With PBEsol, we obtain for monoclinic V5Pd in C2/m a bulk modulus of 209 GPa. With HSE06, we obtain for tetragonal OsIn3 in P42/mnm a bulk modulus of 107 GPa. With PBEsol, we obtain for Ba5Mg in P-62m a bulk modulus of 9 GPa. Calculations on Pb4CdS3Se2 in I4/mmm with PBEsol yield a bulk modulus of 53 GPa. Calculations on monoclinic Ag8Al in C2/m with EAM (force field) yield a bulk modulus of 100 GPa. With r2SCAN+rVV10, we obtain for trigonal TaZrSTe3 in P3m1 a bulk modulus of 32 GPa. Calculations on rhombohedral Lu2GeSe in R-3m with HSE06 yield a bulk modulus of 70 GPa. Calculations on tetragonal CrV3 in P4/nmm with PBEsol yield a bulk modulus of 216 GPa.